Task: estimate the DFT (PBEsol) result for LiAg2Al3O6 (C2/m, #12) (on the lattice of LiAg2Ga3O6).
Answer: minimum optical phonon frequency ω_min at the Γ point (imaginary modes negative) 103.9 1/cm, mean electronic dielectric constant ε∞ 4.612 and isotropically averaged refractive index n(λ → ∞) 2.147

Task: estimate the r2SCAN+SOC result for Cs2MoF5 (P4/mmm) (remark: not the ground state).
Answer: maximum atom-resolved spin moment 2.552 μB and highest atom-resolved orbital moment mL in absolute value 0.058 μB

Q: What does HLE16 give for H4CrO2Br2 (C2/m, #12)?
A: The net spin moment is 0.44 μB per atom.

Q: What does optPBE-vdW give for SrAu2Zn (R-3m, #166)?
A: The enthalpy of formation is -0.62 eV/atom.

Task: estimate the MACE-MPA-0 (machine-learned potential) result for CdZr3N4 (I4/mmm, #139).
Answer: Hill-averaged shear modulus GH 103.1 GPa, E_VRH 266.5 GPa, elastic tensor component C11 391.5 GPa, elastic tensor component C12 147.5 GPa, elastic tensor component C13 133.9 GPa and elastic tensor component C33 322.1 GPa

Q: What does DFT-LDA give for YHfCu2 (P4/mmm, #123) (on the lattice of YHfZn2)?
A: The density of states within about 0.2 eV of the Fermi energy is 1.207 states/eV per atom and the mean Fermi velocity ⟨vF⟩ is 2.408 10⁵ m/s.

Q: What does DFT (PBEsol) give for lithium orthoniobate (Li3NbO4) (I4/mmm, #139) (+0.75% biaxial strain in the (110) plane)?
A: The calculated direct band gap is 1.180 eV.

Task: estimate the r2SCAN meta-GGA result for K2TeBr4I2 (I4/mmm, #139).
Answer: mean electronic dielectric constant ε∞ 4.186 and isotropically averaged refractive index n(λ → ∞) 2.046